DFT results

At the PET-OMAD-S (machine-learned potential) level, InS (indium monosulfide) (F-43m) shows a relative energy E_rel (reference: Pnnm structure) of 338.3 meV/atom.

According to DFT-r2SCAN, AgAs2 (I4/mmm) (remark: doubtful: it includes the strain energy of another functional's geometry) has a relative energy E_rel (reference: Pnnm structure) of 147.6 meV/atom.